Computed values

r2SCAN+D3(BJ) predicts that HI3 in P21/m, No. 11 has an average volume per atom of 37.6 Å³ per atom.